With DFT-r2SCAN, we obtain for a (001)-oriented NaO6Pb2Ru surface (P21/c) (film 16.1 angstroms in thickness) a density of states within about 0.2 eV of the Fermi level of 0.146 states/eV per atom, a spin polarisation near the Fermi level of -14.90 % and a largest spin moment on one atom of 1.212 μB. With DFT-PBEsol, we obtain for the (110) surface of CoCrO4 (Cmcm) (8.9 Å film) a density of states within about 0.2 eV of the Fermi level of 0.616 states/eV per atom, a spin polarisation near the Fermi level of -29.71 % and a largest spin moment on one atom of 0.899 μB. With DFT-PBEsol, we obtain for a (110) film of Co4Cu (about 12 Å thick ({210} on the underlying cubic axes), with Ru for the outermost Co) a density of states within about 0.2 eV of the Fermi level of 1.009 states/eV per atom, a spin polarisation near the Fermi level of -38.80 % and a largest spin moment on one atom of 1.695 μB. Calculations on a (010)-oriented C6Nb2Sc3Ta surface (C2/m) (film 4.8 angstroms in thickness) with rev-vdW-DF2 yield a density of states within about 0.2 eV of the Fermi level of 0.521 states/eV per atom. With DFT-PBEsol, we obtain for a (001) slab of AgMnSnTe3 (with a thickness of about 9 Å, orientation given in the ordered crystal's own axes) a density of states within about 0.2 eV of the Fermi level of 0.237 states/eV per atom, a spin polarisation near the Fermi level of 87.49 % and a largest spin moment on one atom of 3.866 μB. Calculations on a (110)-oriented Mn5Nb4Zr surface (P4/mmm) (film 8.6 angstroms in thickness) with MS-PBEl yield a density of states within about 0.2 eV of the Fermi level of 0.741 states/eV per atom, a spin polarisation near the Fermi level of -31.40 % and a largest spin moment on one atom of 2.612 μB. With N12, we obtain for a (100)-oriented La2Ni4P3 surface (I-4m2) (film 7.9 angstroms in thickness) a density of states within about 0.2 eV of the Fermi level of 0.670 states/eV per atom. Calculations on a (001) slab of AgMg6Pt5 (thickness ≈ 14 Å, indexed as {101} in the underlying tetragonal cell, In substituted for the outermost Mg) with DFT (LDA) yield a density of states within about 0.2 eV of the Fermi level of 0.301 states/eV per atom. With SCAN+rVV10, we obtain for the (111) surface of CoPt3 (Pm-3m) (6.6 Å film) a density of states within about 0.2 eV of the Fermi level of 0.878 states/eV per atom, a spin polarisation near the Fermi level of -31.97 % and a largest spin moment on one atom of 2.292 μB. With DFT-r2SCAN, we obtain for AgPdSr2 (P21/m) a density of states within about 0.2 eV of the Fermi level of 0.466 states/eV per atom. Calculations on Cu2GaRuSc4 (R-3m) with DFT-PBEsol yield a density of states within about 0.2 eV of the Fermi level of 0.567 states/eV per atom, a shear modulus (Hill average) of 49.96 GPa, a Young's modulus (Hill average) of 129.8 GPa, an elastic constant C11 of 179.2 GPa, an elastic constant C12 of 81.80 GPa and an elastic constant C13 of 61.80 GPa. Calculations on SrZn2Sn2 (P21/m) with PBEsol+D3(BJ) yield a density of states within about 0.2 eV of the Fermi level of 0.249 states/eV per atom. Calculations on a two-dimensional (2D) nanosheet of Se4SnTi (C2/m) (2-layer) with HSE12 yield a density of states within about 0.2 eV of the Fermi level of 0.151 states/eV per atom. With DFT (LDA), we obtain for a (110)-oriented HfMgNiZn surface (F-43m) (film 4.4 angstroms in thickness) (remark: doubtful) a density of states within about 0.2 eV of the Fermi level of 0.801 states/eV per atom. Calculations on a (110)-oriented Mo2TaW surface (P4/mmm) (film 9.0 angstroms in thickness) with v2-sregTM yield a density of states within about 0.2 eV of the Fermi level of 0.771 states/eV per atom. With r²SCAN+D3(BJ), we obtain for C2N2Ti3V (C2/m) a density of states within about 0.2 eV of the Fermi level of 0.453 states/eV per atom. Calculations on the (110) surface of Y2TeSe (P4mm) (8.7 Å film) with LDA+SOC yield a density of states within about 0.2 eV of the Fermi level of 0.477 states/eV per atom. With optB88-vdW, we obtain for a (11-20)-oriented In2La2NiPt3 surface (P3m1) (film 6.9 angstroms in thickness) a density of states within about 0.2 eV of the Fermi level of 0.581 states/eV per atom. With DFT-PBEsol, we obtain for V3Mn (Fm-3m) a density of states within about 0.2 eV of the Fermi level of 1.005 states/eV per atom and a mean Fermi velocity of 4.179 10⁵ m/s. Calculations on a (110)-oriented AuB2Zr2 surface (Cmmm) (film 6.1 angstroms in thickness) with DFT-HSE06 yield a density of states within about 0.2 eV of the Fermi level of 0.494 states/eV per atom. With DFT-r2SCAN, we obtain for a (001)-oriented V4W5 surface (C2/m) (film 19.5 angstroms in thickness) a density of states within about 0.2 eV of the Fermi level of 0.772 states/eV per atom. Calculations on a (10-10)-oriented AgGa2Pd2Sc surface (P-3m1) (film 7.6 angstroms in thickness) with DFT (LDA) yield a density of states within about 0.2 eV of the Fermi level of 0.612 states/eV per atom. Calculations on Ag2InY (Fm-3m) with DFT-PBEsol yield a density of states within about 0.2 eV of the Fermi level of 0.344 states/eV per atom and a mean Fermi velocity of 7.281 10⁵ m/s. Calculations on a (11-20)-oriented AlCZr2 surface (R-3m) (film 6.6 angstroms in thickness) with DFT (LDA) yield a density of states within about 0.2 eV of the Fermi level of 0.803 states/eV per atom.